Simulation summary

[r²SCAN with the RPA's correction] B82-Zr2Al in P63/mmc: mean energy of a vacancy set including the random-phase approximation correction = 2.23 eV
[r²SCAN with the RPA's correction] fcc iridium in Fm-3m, no. 225: mean energy of a vacancy set including the random-phase approximation correction = 1.92 eV